Computed values

## Li2MgZrSe4 [P2/m]
r²SCAN results
lattice constant a: 6.684 Å
lattice constant b: 3.869 Å
lattice constant c: 6.759 Å
density: 4.471 g/cm³
mean distance to the nearest neighbour: 2.710 Å
β of the conventional cell: 108.9 °

## rock-salt titanium monocarbide
r²SCAN results
lattice constant a: 4.328 Å
density: 4.907 g/cm³
mean distance to the nearest neighbour: 2.164 Å
shortest distance from C to its first shell of neighbours: 2.164 Å
longest distance from C to its first shell of neighbours: 2.164 Å
experiment: a = 4.324 Å (powder, X-ray diffraction), density = 4.94 g/cm³ (fcc)

## tetragonal NiPdZn2As2 [P-4m2, tetragonal], +1.5% uniaxial deformation along [100]
GGA-PBEsol results
lowest optical phonon at the zone centre (negative if imaginary): 66.12 cm⁻¹

## famatinite-type Cu3AsSe4, +0.8% uniaxial deformation along [001]
HISS results
volume: 21.4 Å³ per atom

## Hf3TiGa4Sb4 [I4mm]
GGA-PBEsol results
theoretical band gap: 0.00 eV

## triclinic CuAgCdGeS2Te2 [P1, triclinic]
r²SCAN results
hole mass (harmonic mean over directions): 0.221 m_e
highest zone-centre vibration of the computed cell: 339.5 cm⁻¹
energy of mixing from Cu2CdGeS2Te2 and Ag2CdGeS2Te2 in the C2 structure: 0.404 meV/atom

## Al5P3Sb2 [R3m]
optB88-vdW results
hole mass (harmonic mean over directions): 0.261 m_e

## trigonal SnNbAsO6 [P312, trigonal]
HISS results
lowest optical phonon at the zone centre (negative if imaginary): -242.4 cm⁻¹

## tetragonal Sc3ZnAl2 [P4/mmm, tetragonal], +1.5% (110) biaxial strain
MACE-MPA-0 (machine-learned potential) results
volume: 19.7 Å³ per atom

## tetragonal Si3GeSn2 [I-4m2, tetragonal], +2% (001) biaxial strain
r²SCAN+SOC results
theoretical smallest direct gap: 0.181 eV

## rhombohedral Zr2CSn [R-3m, rhombohedral]
HSE results
volume: 18.0 Å³ per atom

## trigonal MgPt3In2 [P-3m1, trigonal]
MACE-MPA-0 (machine-learned potential) results
energy of formation: -0.57 eV per atom

## monoclinic Al3GaS4Te2 [Cm, monoclinic]
HSE results
hole mass (harmonic mean over directions): 1.694 m_e
energy of mixing from Ga2S2Te and Al2S2Te in the I41md structure: 0.123 meV/atom

## trigonal CoNi3Pt2 [P3m1, trigonal]
HSEsol results
theoretical band gap: 0.00 eV

## monoclinic ThOI2 [Cm, monoclinic]
DFT-LDA results
volume: 27.3 Å³ per atom

## cubic rubidium hexachloroplumbate (Rb2PbCl6) [Fm-3m, cubic]
GGA-PBEsol results
birefringence (extraordinary less ordinary index): 0.000